DFT results

r2SCAN meta-GGA gives BaErO2F [No. 62] (remark: 4f moments left out) a net magnetic moment μ of 0.00 μB per atom. r2SCAN meta-GGA predicts that Ir2Ga3 [No. 164] has a net magnetic moment μ of 0.00 μB per atom. r2SCAN meta-GGA predicts that ThUSi [No. 129] has a net magnetic moment μ of 0.00 μB per atom. r2SCAN meta-GGA predicts that Pt2AuGa [No. 10] has a net magnetic moment μ of 0.00 μB per atom.